DFT results

Compound	Symmetry	Case	Functional	Result
Ba2Ca(BO3)2	C2/m	-	r2SCAN+U ΔSCF, scaled to measurement	energy of Ce³⁺'s lowest 4f-5d absorption 3.06 eV; energy of Ce³⁺'s 5d-4f emission 2.55 eV
Nb3Mo3SnSi	R3, No. 146	(10-14) slab	r²SCAN	surface energy 2.5 J/m²
LiVMoO6	Cm	-	HSE	calculated least direct gap 4.18 eV
HfZrCoAs	P21/m, No. 11	(001) slab	r²SCAN	work function 2.6 eV
Ra3GeO5	I4/mcm	-	r²SCAN	bulk modulus 73 GPa
Ca7Ga3N2	Cmmm, No. 65	-	GGA-PBEsol	net magnetic moment 0.0 μB per atom
Ag16Cd8ZrSi7S32	Cm, No. 8	(110) slab	r²SCAN	surface energy 0.3 J/m²
Y4N3	R-3m, No. 166	-	r²SCAN	formation energy -1.7 eV per atom
NbNiB3	Cmcm, No. 63	(010) slab, ISPIN = 1	GGA-PBEsol	surface energy 1.9 J/m²
Lu3Cu3Ga8	Immm, No. 71	-	r²SCAN	formation energy -0.5 eV per atom
Cu2MgIn2S5	Cm, No. 8	-	DD-r2SCANH with spin-orbit coupling	calculated band gap 1.3 eV
Ti2MoHg	Fm-3m	-	r²SCAN	mean surface energy of the equilibrium shape 1.98 J/m²; share of the equilibrium shape on its main form of face 56 %; flatness of the equilibrium shape 1; elongation of the equilibrium shape 1; sphericity of the equilibrium shape 0.96; formation energy of a 5 nm particle 0.202 eV per atom